Computed values

According to RPBE//r2SCAN+rVV10, the reaction OH(surface) + HCl(g) → Cl(surface) + H2O(g) on reconstructed hydroxylated tetragonal SrTiO3(001), SrO-terminated, with OH bridging two Sr and lattice OH, after replacing 6.6 OH per nm² by Cl (1.21 nm² surface cell) (remark: not checked against measurements; a rebuilt layer, which a real surface needn't reach) has a mean ΔE_rxn from zero up to this coverage of -0.78 eV and a coverage-averaged reaction energy, 5.0 nm⁻² → this coverage of -0.55 eV.
According to r2SCAN+rVV10, the reaction 1/2 O2(g) → O(surface) on initially bare CoSi2(111), ending in a Si-Co-Si trilayer, after adsorbing 8.2 O per nm² (1.10 nm² cell) (remark: not checked against measurements; a rebuilt layer, which a real surface needn't reach) has a mean ΔE_rxn from zero up to this coverage of -3.88 eV and a coverage-averaged reaction energy, 3.6 nm⁻² → this coverage of -4.03 eV.
At the RPBE//r2SCAN+rVV10 level, the reaction NH3(g) → N(surface) + 3/2 H2(g) on N adsorbed on clean Si(100)-p(2×2) with tilted dimers, 10.2 atoms/nm² (1.18 nm² surface cell) (remark: r2SCAN+rVV10 missed its lab check on metals; a rebuilt layer, which a real surface needn't reach) shows a mean ΔE_rxn from zero up to this coverage of -0.16 eV.
At the RPA@PBEsol//r2SCAN+rVV10 level, the reaction H(surface) + HBr(g) → Br(surface) + H2(g) on H-terminated 4H-SiC(0001) (one H per top Si) with 3.1 H per nm² replaced by Br (0.98 nm² surface cell) (remark: r2SCAN+rVV10 missed its lab check on metals; on the hexagonally stacked one of this polytype's two terraces) shows a mean ΔE_rxn from zero up to this coverage of -0.92 eV.
According to RPBE//r2SCAN+rVV10, the reaction S(g) → S(surface) on Nb(110) slab, initially bare, with S surface coverage of 9.8 atoms per square nanometre (0.92 nm² surface cell) (remark: r2SCAN+rVV10 missed its lab check; a rebuilt layer, which a real surface needn't reach) has a mean ΔE_rxn from zero up to this coverage of -5.33 eV.
At the rev-vdW-DF2//r2SCAN+rVV10 level, the reaction 1/2 N2(g) → N(surface) on Ag(111) slab, initially bare, with N surface coverage of 10.4 atoms per square nanometre (0.86 nm² surface cell) (remark: r2SCAN+rVV10 missed its lab check; a rebuilt layer, which a real surface needn't reach) shows a mean ΔE_rxn from zero up to this coverage of 2.54 eV and a coverage-averaged reaction energy, 7.0 nm⁻² → this coverage of 2.65 eV.
At the r2SCAN+rVV10 level, the reaction HF(g) → F(surface) + 1/2 H2(g) on slab of W(110) with preadsorbed O (0.50 ML, 2×1 pattern, threefold hollow positions) and 21.2 F atoms subsequently adsorbed per nm² (1.13 nm² surface cell) (remark: this method missed its lab check; a rebuilt layer, which a real surface needn't reach) shows a mean ΔE_rxn from zero up to this coverage of -0.66 eV.
According to HSE06//r2SCAN+rVV10, the reaction O(g) → O(surface) on 8.8 O per nm² adsorbed on fully H-capped Ge(110) (one H on every topmost Ge) (1.36 nm² surface cell) (remark: r2SCAN+rVV10 missed its lab check on metals) has a mean ΔE_rxn from zero up to this coverage of -5.35 eV.
At the rev-vdW-DF2//r2SCAN+rVV10 level, the reaction HCl(g) → Cl(surface) + 1/2 H2(g) on Rh(100) slab, initially bare, with Cl surface coverage of 20.9 atoms per square nanometre (1.15 nm² surface cell) (remark: r2SCAN+rVV10 missed its lab check; a rebuilt layer, which a real surface needn't reach; r2SCAN+rVV10's magnetism here may be an artefact) shows a mean ΔE_rxn from zero up to this coverage of -0.32 eV.
At the rev-vdW-DF2//r2SCAN+rVV10 level, the reaction HBr(g) → HBr(surface, split or whole) on 3.3 HBr nm⁻² on initially bare hexagonal La2O3(0001) (1.20 nm² surface cell) (remark: not checked against measurements; a rebuilt layer, which a real surface needn't reach) shows a mean ΔE_rxn from zero up to this coverage of -2.16 eV and a coverage-averaged reaction energy, 1.7 nm⁻² → this coverage of -2.42 eV.
According to r2SCAN+rVV10, the reaction HCl(g) → HCl(surface, split or whole) on (111)-oriented bixbyite Y2O3 hydroxylated to 3.1 bridging OH per nm² and then covered with 1.0 adsorbed HCl per nm² (1.94 nm² surface cell) (remark: not checked against measurements; a rebuilt layer, which a real surface needn't reach) has a mean ΔE_rxn from zero up to this coverage of -2.77 eV and a coverage-averaged reaction energy, 0.5 nm⁻² → this coverage of -2.59 eV.
At the r2SCAN+rVV10 level, the reaction HF(g) → F(surface) + 1/2 H2(g) on Pd(111) slab, initially bare, with F surface coverage of 30.5 atoms per square nanometre (0.79 nm² surface cell) (remark: this method missed its lab check; a rebuilt layer, which a real surface needn't reach; its electronic state is in doubt; r2SCAN+rVV10's magnetism here may be an artefact) shows a mean ΔE_rxn from zero up to this coverage of 0.69 eV.
At the HSE06//r2SCAN+rVV10 level, the reaction O(surface) + 2 HCl(g) → 2 Cl(surface) + H2O(g) on originally bare (0001) face of alpha-Al2O3 with 5.1 oxygen atoms removed per square nanometer and 2 Cl put in place of each (1.37 nm² surface cell) (remark: not checked against measurements; a rebuilt layer, which a real surface needn't reach) shows a coverage-averaged reaction energy, 2.9 nm⁻² → this coverage of 0.39 eV.
According to RPBE//r2SCAN+rVV10, the reaction HCl(g) → HCl(surface, split or whole) on (0001)-oriented AlN with NH2 (θ = 0.75) and NH3 (θ = 0.25) preadsorbed on separate top Al atoms, plus HCl adsorbed at an areal density of 1.0 × 10¹⁴ cm⁻² (1.00 nm² surface cell) (remark: not checked against measurements; a rebuilt layer, which a real surface needn't reach; the polar slab has an unscreened field) has a mean ΔE_rxn from zero up to this coverage of -1.26 eV.
According to RPBE//r2SCAN+rVV10, the reaction O(surface) + 2 HBr(g) → 2 Br(surface) + H2O(g) on initially bare anatase TiO2(001), after replacing 3.1 O per nm² by 2 Br each (1.28 nm² cell) (remark: not checked against measurements; a rebuilt layer, which a real surface needn't reach; the starting surface has a lower form) has a coverage-averaged reaction energy, 1.6 nm⁻² → this coverage of -0.20 eV.
According to rev-vdW-DF2//r2SCAN+rVV10, the reaction O(surface) + 1/2 S2(g) → S(surface) + 1/2 O2(g) on rearranged form of bare monoclinic ZrO2(001), after replacing 11.2 O per nm² by S (1.07 nm² surface cell) (remark: not checked against measurements; a rebuilt layer, which a real surface needn't reach) has a mean ΔE_rxn from zero up to this coverage of 1.95 eV.
According to rev-vdW-DF2//r2SCAN+rVV10, the reaction O(g) → O(surface) on Ir(100) slab, initially bare, with O surface coverage of 13.6 atoms per square nanometre (1.18 nm² surface cell) (remark: r2SCAN+rVV10 missed its lab check) has a mean ΔE_rxn from zero up to this coverage of -4.80 eV.
At the r2SCAN+rVV10 level, the reaction HF(g) → HF(surface, split or whole) on GaN(10-10) with NH2 singly capping each uppermost Ga and H singly capping each uppermost N, at an adsorbed HF loading of 4.1 per nm² (0.99 nm² surface cell) (remark: not checked against measurements) shows a mean ΔE_rxn from zero up to this coverage of -1.42 eV and a coverage-averaged reaction energy, 2.0 nm⁻² → this coverage of -1.37 eV.
According to rev-vdW-DF2//r2SCAN+rVV10, the reaction 1/2 F2(g) → F(surface) on F adsorbed on clean HfN(100), coverage 1.2 nm⁻² (0.81 nm² surface cell) (remark: not checked against measurements) has a mean ΔE_rxn from zero up to this coverage of -5.17 eV.
At the HSE06//r2SCAN+rVV10 level, the reaction HBr(g) → Br(surface) + 1/2 H2(g) on Br adsorbed on clean GaAs(110), coverage 8.9 nm⁻² (1.35 nm² surface cell) (remark: r2SCAN+rVV10 missed its lab check on metals; a rebuilt layer, which a real surface needn't reach) shows a mean ΔE_rxn from zero up to this coverage of -0.75 eV.
According to r2SCAN+rVV10, the reaction N(g) → N(surface) on rearranged form of bare C54-TiSi2(001), after adsorbing 0.6 N per nm² (1.57 nm² cell) (remark: not checked against measurements; a rebuilt layer, which a real surface needn't reach) has a mean ΔE_rxn from zero up to this coverage of -6.56 eV.
According to RPBE//r2SCAN+rVV10, the reaction NH2(surface) + HF(g) → F(surface) + NH3(g) on α-cristobalite SiO2(101) in reconstructed form, with surface NH2, after F substitution of 0.6 NH2 per nm² (1.63 nm² surface cell) (remark: not checked against measurements; the surface is metastable, as it has a lower form) has a mean ΔE_rxn from zero up to this coverage of -0.89 eV.
At the RPBE//r2SCAN+rVV10 level, the reaction OH(surface) + 1/2 Br2(g) → Br(surface) + 1/2 O2(g) + 1/2 H2(g) on hydroxylated MgO(111), with 13.1 bridging OH per nm², after replacing 1.1 OH per nm² by Br (0.92 nm² cell) (remark: not checked against measurements) shows a mean ΔE_rxn from zero up to this coverage of 1.58 eV.
At the HSE06//r2SCAN+rVV10 level, the reaction HCl(g) → HCl(surface, split or whole) on restructured a-Ta2O5 with OH groups after adsorption of 4.7 HCl molecules per nm² (1.27 nm² surface cell) (remark: not checked against measurements; a rebuilt layer, which a real surface needn't reach; one patch of a glass that a learned potential made; the starting surface has a lower form) shows a mean ΔE_rxn from zero up to this coverage of -0.74 eV and a coverage-averaged reaction energy, 3.1 nm⁻² → this coverage of -0.25 eV.
According to r2SCAN+rVV10, the reaction HBr(g) → Br(surface) + 1/2 H2(g) on Al(100) slab, initially bare, with Br surface coverage of 0.8 atoms per square nanometre (1.27 nm² surface cell) (remark: this method missed its lab check) has a mean ΔE_rxn from zero up to this coverage of -1.35 eV.
According to RPBE//r2SCAN+rVV10, the reaction O(surface) + H2S(g) → S(surface) + H2O(g) on previously adsorbate-free (001) face of monoclinic-phase WO3 in which 0.9 oxygen atoms per nm² have been exchanged for sulfur (1.08 nm² surface cell) (remark: not checked against measurements) has a mean ΔE_rxn from zero up to this coverage of 0.20 eV.
According to rev-vdW-DF2//r2SCAN+rVV10, the reaction 1/2 S2(g) → S(surface) on (010) face of orthorhombic NiSi (Pnma, b shortest), initially bare, with sulfur adsorbed at an areal density of 14.2 atoms nm⁻² (1.13 nm² surface cell) (remark: not checked against measurements; a rebuilt layer, which a real surface needn't reach; the starting surface has a lower form) has a mean ΔE_rxn from zero up to this coverage of -1.84 eV and a coverage-averaged reaction energy, 10.6 nm⁻² → this coverage of -1.53 eV.
According to rev-vdW-DF2//r2SCAN+rVV10, the reaction H(surface) + 1/2 Cl2(g) → Cl(surface) + 1/2 H2(g) on diamond(100)-(2×1), with one H on each dimer atom, after replacing 11.9 H per nm² by Cl (1.01 nm² cell) (remark: r2SCAN+rVV10 missed its lab check on metals) has a mean ΔE_rxn from zero up to this coverage of 0.54 eV.
At the RPBE//r2SCAN+rVV10 level, the reaction HCl(g) → HCl(surface, split or whole) on clean (110) surface of rutile-phase GeO2 following HCl adsorption to a coverage of 0.9 molecules/nm² (1.07 nm² surface cell) (remark: not checked against measurements; sensitive to the slab's thickness) shows a mean ΔE_rxn from zero up to this coverage of -0.93 eV.
According to rev-vdW-DF2//r2SCAN+rVV10, the reaction 1/2 Cl2(g) → Cl(surface) on Cl adsorbed on clean ZrN(100), coverage 1.2 nm⁻² (0.84 nm² surface cell) (remark: not checked against measurements) has a mean ΔE_rxn from zero up to this coverage of -3.15 eV.
According to r2SCAN+rVV10, the reaction 1/2 H2(g) → H(surface) on Ru(10-10) slab, initially bare, with H surface coverage of 6.5 atoms per square nanometre (0.92 nm² surface cell) (remark: this method missed its lab check; its electronic state is in doubt; r2SCAN+rVV10's magnetism here may be an artefact) has a mean ΔE_rxn from zero up to this coverage of -0.65 eV and a coverage-averaged reaction energy, 4.4 nm⁻² → this coverage of -0.66 eV.
At the r2SCAN+rVV10 level, the reaction Cl(g) → Cl(surface) on initially bare Si0.5Ge0.5(100), with buckled dimers (p(2×2)), after adsorbing 9.8 Cl per nm² (1.23 nm² cell) (remark: this method missed its lab check on metals; a rebuilt layer, which a real surface needn't reach; one random arrangement of the alloy) shows a mean ΔE_rxn from zero up to this coverage of -3.56 eV.